Simulation summary

When a ZrSSe/ZrSe2 van der Waals bilayer in AbC AbC stacking, upper ZrSSe layer with S facing ZrSe2, Se facing vacuum and Zr in between (sites lettered from the bottom, anions in capitals, strained to a common lattice) is calculated with r2SCAN+rVV10 (remark: not checked against measurements), the zone-center VBM energy with the top-side vacuum level set to zero is -5.989 eV, the fraction of the VBM probability density in layer 1 from the bottom is 99 %, the fraction of the VBM probability density in layer 2 from the bottom is 1 %, the energy of the conduction band bottom at M with the top-side vacuum level set to zero is -5.276 eV, the CBM weight on layer 1 from the bottom is 78 % and the CBM weight on layer 2 from the bottom is 22 %.